Calculated properties

DFT-PBEsol predicts that trigonal CaTlSbCl6(11-20) (#149) (14.0 Å film) has an electron affinity of 3.65 eV.
TM gives cubic Cs2TcBr6 (#225) (remark: doubtful: it includes the strain energy of another functional's geometry) a formation energy per atom of -1.25 eV per atom.
DFT-r2SCAN gives Sc_{i}^{×} in monoclinic Sc6As3PS2 (#12) (36-atom cell) a DOS within ~0.4 eV of EF of 0.413 states/eV per atom.
DFT-r2SCAN gives Au substituting for Ir in IrCoCu2Al6 (P3m1) (1 in 4) a substitutional energy of 1.45 eV.
DFT-PBEsol gives a neutral B interstitial in AgAl5 (P3m1) (48-atom cell, Al-rich) an E_form of 1.00 eV.
optB88-vdW predicts that the (100) surface of Ga4AlAs5 (Imm2) (6.0 Å film) has an E_vac − E_VBM of 5.18 eV.
HISS gives a neutral Fe vacancy (site 2 of 2) in HfFe6Zn6 (C2/m) (26-atom cell) a DOS within ~0.4 eV of EF of 0.308 states/eV per atom, a spin polarization ratio near the Fermi energy of 4.91 %, a net spin magnetic moment per cell of 29.26 μ_B and a maximum local spin moment of 3.164 μ_B.
HSE06+D3 gives a two-dimensional structure of monoclinic PtSSe (#8) (1 layer) a calculated band gap of 2.16 eV.
DFT-HSE06 predicts that trigonal SrInAlGe2(11-20) (#156) (4.4 Å film) has an E_vac − E_VBM of 4.28 eV.
DFT-HSE06 gives the (11-20) surface of MgHg3ZnTe5 (R3m) (9.1 Å film) a calculated min. direct gap of 1.721 eV.
r2SCAN+rVV10 predicts that tetragonal Nb2RuSi2(100) (#127) (6.1 Å film) has a surface energy σ of 2.88 J m-2.
AM05 gives cubic K3CrH6 (#225) a calculated maximum gap around the Fermi energy of 1.936 eV and a calculated energy gap between occupied and unoccupied states of 1.936 eV.
DFT-HSE06 predicts that the (010) face of orthorhombic TlI3 (thallium(I) triiodide) (#62) (6.2 Å film) has an E_vac − E_VBM of 6.75 eV.
PET-OMAD-S (machine-learned potential) gives a neutral Ag-on-Zn antisite in LaAg2Zn (R-3m) (32-atom cell, from the pure elements) an E_form of 0.20 eV.
DFT-r2SCAN gives hexagonal WRh3(10-10) (#194) (4.7 Å film) an average distance from each atom to its closest neighbor of 2.571 Å, an extent of the slab's atomic coordinates along the surface normal of 2.986 Å and a minimum interatomic distance of 2.549 Å.
DFT (LDA) predicts that Vac_{Na}^{×} in orthorhombic Na2Pd3O4 (#71) (36-atom cell, from the pure elements) (remark: doubtful: it includes the strain energy of another functional's geometry) has an E_form of 2.43 eV.